Calculated properties

We ran AMSET without the carriers' screening of phonons (r2SCAN's bands fitted to HSE06's, with spin-orbit coupling) on the copper zinc titanium telluride Cu2ZnTiTe4 in P31 (temperature: 900, bands: hse06, carriers: holes, doping: 19) and found that its thermoelectric power from AMSET for 10¹⁹ holes/cm³ at 900 K is 470 μV/K, its (S²σ)_max for hole doping (AMSET, T = 900 K) is 12.6 μW/(cm K²), its p-type PF_max (AMSET, best axis, 900 K) is 15.2 μW/(cm K²), its p-type power factor anisotropy at 900 K (AMSET, best-axis peak over worst-axis value at the same doping) is 2.0 and its p-type zT_max at 900 K for an assumed κ_lat is 0.85.
When ordered PbSe0.5S0.5 in R-3m (temperature: 900, bands: hse06, carriers: holes, doping: 19) is calculated with AMSET without the carriers' screening of phonons (r2SCAN's bands fitted to HSE06's, with spin-orbit coupling), the thermoelectric power from AMSET for 10¹⁹ holes/cm³ at 900 K is 238 μV/K, the (S²σ)_max for hole doping (AMSET, T = 900 K) is 26.3 μW/(cm K²), the p-type PF_max (AMSET, best axis, 900 K) is 28.2 μW/(cm K²) and the p-type power factor anisotropy at 900 K (AMSET, best-axis peak over worst-axis value at the same doping) is 1.0.
We ran AMSET without the carriers' screening of phonons (r2SCAN's bands fitted to HSE06's, with spin-orbit coupling) on half-Heusler IrHfSb (temperature: 900, bands: hse06, carriers: holes, doping: 19) and found that its thermoelectric power from AMSET for 10¹⁹ holes/cm³ at 900 K is 454 μV/K, its (S²σ)_max for hole doping (AMSET, T = 900 K) is 39.0 μW/(cm K²), its p-type PF_max (AMSET, best axis, 900 K) is 39.0 μW/(cm K²), its p-type power factor anisotropy at 900 K (AMSET, best-axis peak over worst-axis value at the same doping) is 1.0 and its p-type zT_max at 900 K for an assumed κ_lat is 1.44.
We ran AMSET without the carriers' screening of phonons (r2SCAN's bands fitted to HSE06's, with spin-orbit coupling) on the yttrium copper telluride YCuTe2 in P3m1 (temperature: 900, bands: hse06, carriers: holes, doping: 19) and found that its thermoelectric power from AMSET for 10¹⁹ holes/cm³ at 900 K is 372 μV/K, its (S²σ)_max for hole doping (AMSET, T = 900 K) is 18.2 μW/(cm K²), its p-type PF_max (AMSET, best axis, 900 K) is 18.6 μW/(cm K²), its p-type power factor anisotropy at 900 K (AMSET, best-axis peak over worst-axis value at the same doping) is 1.1 and its p-type zT_max at 900 K for an assumed κ_lat is 0.88.
We ran AMSET without the carriers' screening of phonons (r2SCAN's bands fitted to HSE06's, with spin-orbit coupling) on the hafnium tin oxide HfSn2O4 in P42/mbc (temperature: 900, bands: hse06, carriers: holes, doping: 19) and found that its thermoelectric power from AMSET for 10¹⁹ holes/cm³ at 900 K is 557 μV/K, its (S²σ)_max for hole doping (AMSET, T = 900 K) is 4.1 μW/(cm K²), its p-type PF_max (AMSET, best axis, 900 K) is 5.2 μW/(cm K²), its p-type power factor anisotropy at 900 K (AMSET, best-axis peak over worst-axis value at the same doping) is 1.5 and its p-type zT_max at 900 K for an assumed κ_lat is 0.32.
We ran AMSET without the carriers' screening of phonons (r2SCAN's bands fitted to HSE06's, with spin-orbit coupling) on the lanthanum copper bismuth antimonide La3Cu3BiSb3 in R3c (temperature: 900, bands: hse06, carriers: holes, doping: 19) and found that its thermoelectric power from AMSET for 10¹⁹ holes/cm³ at 900 K is -19 μV/K, its (S²σ)_max for hole doping (AMSET, T = 900 K) is 58.2 μW/(cm K²), its p-type PF_max (AMSET, best axis, 900 K) is 67.4 μW/(cm K²), its p-type power factor anisotropy at 900 K (AMSET, best-axis peak over worst-axis value at the same doping) is 1.3 and its p-type zT_max at 900 K for an assumed κ_lat is 1.56.
When NaAlSn5 in P21 is calculated with AMSET without the carriers' screening of phonons (r2SCAN's bands fitted to HSE06's, with spin-orbit coupling), the thermoelectric power from AMSET for 10¹⁹ holes/cm³ at 900 K is 379 μV/K and the polar optical phonon scattering rate of holes in the pure crystal at 900 K is 52.9 per ps.
When the yttrium silver telluride YAgTe2 in P3m1 (temperature: 900, bands: hse06, carriers: holes, doping: 19) is calculated with AMSET without the carriers' screening of phonons (r2SCAN's bands fitted to HSE06's, with spin-orbit coupling), the thermoelectric power from AMSET for 10¹⁹ holes/cm³ at 900 K is 413 μV/K, the (S²σ)_max for hole doping (AMSET, T = 900 K) is 14.1 μW/(cm K²), the p-type PF_max (AMSET, best axis, 900 K) is 15.0 μW/(cm K²), the p-type power factor anisotropy at 900 K (AMSET, best-axis peak over worst-axis value at the same doping) is 1.1 and the p-type zT_max at 900 K for an assumed κ_lat is 0.73.
When the calcium antimonide Ca3Sb2 in P-3m1 (temperature: 900, bands: hse06, carriers: holes, doping: 19) is calculated with AMSET without the carriers' screening of phonons (r2SCAN's bands fitted to HSE06's, with spin-orbit coupling), the thermoelectric power from AMSET for 10¹⁹ holes/cm³ at 900 K is 359 μV/K, the (S²σ)_max for hole doping (AMSET, T = 900 K) is 3.9 μW/(cm K²), the p-type PF_max (AMSET, best axis, 900 K) is 7.1 μW/(cm K²), the p-type power factor anisotropy at 900 K (AMSET, best-axis peak over worst-axis value at the same doping) is 3.1 and the p-type zT_max at 900 K for an assumed κ_lat is 0.30.
We ran AMSET without the carriers' screening of phonons (r2SCAN's bands fitted to HSE06's, with spin-orbit coupling) on the lutetium copper zinc arsenide LuCuZnAs2 in P3m1 (temperature: 900, bands: hse06, carriers: holes, doping: 19) and found that its thermoelectric power from AMSET for 10¹⁹ holes/cm³ at 900 K is 237 μV/K, its (S²σ)_max for hole doping (AMSET, T = 900 K) is 38.3 μW/(cm K²), its p-type PF_max (AMSET, best axis, 900 K) is 38.9 μW/(cm K²), its p-type power factor anisotropy at 900 K (AMSET, best-axis peak over worst-axis value at the same doping) is 1.0 and its p-type zT_max at 900 K for an assumed κ_lat is 1.04.
When AgScTe2 in P63mc (temperature: 900, bands: hse06, carriers: holes, doping: 19) is calculated with AMSET without the carriers' screening of phonons (r2SCAN's bands fitted to HSE06's, with spin-orbit coupling), the thermoelectric power from AMSET for 10¹⁹ holes/cm³ at 900 K is 299 μV/K, the (S²σ)_max for hole doping (AMSET, T = 900 K) is 11.6 μW/(cm K²), the p-type PF_max (AMSET, best axis, 900 K) is 11.9 μW/(cm K²), the p-type power factor anisotropy at 900 K (AMSET, best-axis peak over worst-axis value at the same doping) is 1.0 and the p-type zT_max at 900 K for an assumed κ_lat is 0.52.
When half-Heusler PtYSb (temperature: 900, bands: hse06, carriers: holes, doping: 19) is calculated with AMSET without the carriers' screening of phonons (r2SCAN's bands fitted to HSE06's, with spin-orbit coupling), the thermoelectric power from AMSET for 10¹⁹ holes/cm³ at 900 K is 316 μV/K, the (S²σ)_max for hole doping (AMSET, T = 900 K) is 77.8 μW/(cm K²), the p-type PF_max (AMSET, best axis, 900 K) is 77.8 μW/(cm K²), the p-type power factor anisotropy at 900 K (AMSET, best-axis peak over worst-axis value at the same doping) is 1.0 and the p-type zT_max at 900 K for an assumed κ_lat is 2.02.
We ran AMSET without the carriers' screening of phonons (r2SCAN's bands fitted to HSE06's, with spin-orbit coupling) on the magnesium mercury telluride Mg2HgTe3 in P31 (temperature: 900, bands: hse06, carriers: holes, doping: 19) and found that its thermoelectric power from AMSET for 10¹⁹ holes/cm³ at 900 K is 462 μV/K, its (S²σ)_max for hole doping (AMSET, T = 900 K) is 7.9 μW/(cm K²), its p-type PF_max (AMSET, best axis, 900 K) is 9.0 μW/(cm K²), its p-type power factor anisotropy at 900 K (AMSET, best-axis peak over worst-axis value at the same doping) is 1.2 and its p-type zT_max at 900 K for an assumed κ_lat is 0.55.
We ran AMSET without the carriers' screening of phonons (r2SCAN's bands fitted to HSE06's, with spin-orbit coupling) on NaCdSb in Pnma (temperature: 900, bands: hse06, carriers: holes, doping: 19) and found that its thermoelectric power from AMSET for 10¹⁹ holes/cm³ at 900 K is 244 μV/K, its (S²σ)_max for hole doping (AMSET, T = 900 K) is 14.1 μW/(cm K²), its p-type PF_max (AMSET, best axis, 900 K) is 15.3 μW/(cm K²), its p-type power factor anisotropy at 900 K (AMSET, best-axis peak over worst-axis value at the same doping) is 1.3 and its p-type zT_max at 900 K for an assumed κ_lat is 0.76.
When schafarzikite-type MgSb2O4 (temperature: 900, bands: hse06, carriers: holes, doping: 19) is calculated with AMSET without the carriers' screening of phonons (r2SCAN's bands fitted to HSE06's, with spin-orbit coupling), the thermoelectric power from AMSET for 10¹⁹ holes/cm³ at 900 K is 568 μV/K, the (S²σ)_max for hole doping (AMSET, T = 900 K) is 5.4 μW/(cm K²), the p-type PF_max (AMSET, best axis, 900 K) is 6.0 μW/(cm K²), the p-type power factor anisotropy at 900 K (AMSET, best-axis peak over worst-axis value at the same doping) is 1.4 and the p-type zT_max at 900 K for an assumed κ_lat is 0.42.
We ran AMSET without the carriers' screening of phonons (r2SCAN's bands fitted to HSE06's, with spin-orbit coupling) on ZrIBr in Cm (temperature: 900, bands: hse06, carriers: holes, doping: 19) and found that its thermoelectric power from AMSET for 10¹⁹ holes/cm³ at 900 K is 465 μV/K, its (S²σ)_max for hole doping (AMSET, T = 900 K) is 52.3 μW/(cm K²), its p-type PF_max (AMSET, best axis, 900 K) is 85.8 μW/(cm K²), its p-type power factor anisotropy at 900 K (AMSET, best-axis peak over worst-axis value at the same doping) is 60.5 and its p-type zT_max at 900 K for an assumed κ_lat is 2.61.
When CdSbAs in I212121 (temperature: 900, bands: hse06, carriers: holes, doping: 19) is calculated with AMSET without the carriers' screening of phonons (r2SCAN's bands fitted to HSE06's, with spin-orbit coupling), the thermoelectric power from AMSET for 10¹⁹ holes/cm³ at 900 K is 306 μV/K, the (S²σ)_max for hole doping (AMSET, T = 900 K) is 19.4 μW/(cm K²), the p-type PF_max (AMSET, best axis, 900 K) is 24.0 μW/(cm K²), the p-type power factor anisotropy at 900 K (AMSET, best-axis peak over worst-axis value at the same doping) is 1.7 and the p-type zT_max at 900 K for an assumed κ_lat is 0.80.
When the lithium magnesium antimonide LiMgSb in P4/nmm (temperature: 900, bands: hse06, carriers: holes, doping: 19) is calculated with AMSET without the carriers' screening of phonons (r2SCAN's bands fitted to HSE06's, with spin-orbit coupling), the thermoelectric power from AMSET for 10¹⁹ holes/cm³ at 900 K is 484 μV/K, the (S²σ)_max for hole doping (AMSET, T = 900 K) is 13.3 μW/(cm K²), the p-type PF_max (AMSET, best axis, 900 K) is 18.2 μW/(cm K²), the p-type power factor anisotropy at 900 K (AMSET, best-axis peak over worst-axis value at the same doping) is 5.1 and the p-type zT_max at 900 K for an assumed κ_lat is 0.72.
When ordered GeAs1.5P0.5 in Cm (temperature: 900, bands: hse06, carriers: holes, doping: 19) is calculated with AMSET without the carriers' screening of phonons (r2SCAN's bands fitted to HSE06's, with spin-orbit coupling), the thermoelectric power from AMSET for 10¹⁹ holes/cm³ at 900 K is 483 μV/K, the (S²σ)_max for hole doping (AMSET, T = 900 K) is 61.6 μW/(cm K²), the p-type PF_max (AMSET, best axis, 900 K) is 76.6 μW/(cm K²), the p-type power factor anisotropy at 900 K (AMSET, best-axis peak over worst-axis value at the same doping) is 1.6 and the p-type zT_max at 900 K for an assumed κ_lat is 2.53.
We ran AMSET without the carriers' screening of phonons (r2SCAN's bands fitted to HSE06's, with spin-orbit coupling) on Sn2Zn2AsP3 in C2 and found that its thermoelectric power from AMSET for 10¹⁹ holes/cm³ at 900 K is 462 μV/K, its polar optical phonon scattering rate of holes in the pure crystal at 900 K is 54.6 per ps, its POP share of the total hole scattering rate at 900 K (pure crystal) is 86 % and its AMSET electrical conductivity at 900 K for a hole concentration of 10¹⁹ cm⁻³ is 72 S/cm.
We ran AMSET without the carriers' screening of phonons (r2SCAN's bands fitted to HSE06's, with spin-orbit coupling) on ZrPtSn in F-43m (temperature: 900, bands: hse06, carriers: holes, doping: 19) and found that its thermoelectric power from AMSET for 10¹⁹ holes/cm³ at 900 K is 488 μV/K, its (S²σ)_max for hole doping (AMSET, T = 900 K) is 45.1 μW/(cm K²), its p-type PF_max (AMSET, best axis, 900 K) is 45.1 μW/(cm K²), its p-type power factor anisotropy at 900 K (AMSET, best-axis peak over worst-axis value at the same doping) is 1.0 and its p-type zT_max at 900 K for an assumed κ_lat is 1.80.
When the lanthanum gold bismuth antimonide La3Au3BiSb3 in R3c (temperature: 900, bands: hse06, carriers: holes, doping: 19) is calculated with AMSET without the carriers' screening of phonons (r2SCAN's bands fitted to HSE06's, with spin-orbit coupling), the thermoelectric power from AMSET for 10¹⁹ holes/cm³ at 900 K is 282 μV/K, the (S²σ)_max for hole doping (AMSET, T = 900 K) is 37.8 μW/(cm K²), the p-type PF_max (AMSET, best axis, 900 K) is 41.0 μW/(cm K²), the p-type power factor anisotropy at 900 K (AMSET, best-axis peak over worst-axis value at the same doping) is 1.1 and the p-type zT_max at 900 K for an assumed κ_lat is 1.95.
When the rubidium gallium phosphide RbGaP2 in P21 (temperature: 900, bands: hse06, carriers: holes, doping: 19) is calculated with AMSET without the carriers' screening of phonons (r2SCAN's bands fitted to HSE06's, with spin-orbit coupling), the thermoelectric power from AMSET for 10¹⁹ holes/cm³ at 900 K is 588 μV/K, the (S²σ)_max for hole doping (AMSET, T = 900 K) is 9.4 μW/(cm K²), the p-type PF_max (AMSET, best axis, 900 K) is 14.1 μW/(cm K²), the p-type power factor anisotropy at 900 K (AMSET, best-axis peak over worst-axis value at the same doping) is 10.9 and the p-type zT_max at 900 K for an assumed κ_lat is 0.63.
We ran AMSET without the carriers' screening of phonons (r2SCAN's bands fitted to HSE06's, with spin-orbit coupling) on the potassium barium antimonide KBaSb in F-43m (temperature: 900, bands: hse06, carriers: holes, doping: 19) and found that its thermoelectric power from AMSET for 10¹⁹ holes/cm³ at 900 K is 593 μV/K, its (S²σ)_max for hole doping (AMSET, T = 900 K) is 2.3 μW/(cm K²), its p-type PF_max (AMSET, best axis, 900 K) is 2.3 μW/(cm K²), its p-type power factor anisotropy at 900 K (AMSET, best-axis peak over worst-axis value at the same doping) is 1.0 and its p-type zT_max at 900 K for an assumed κ_lat is 0.20.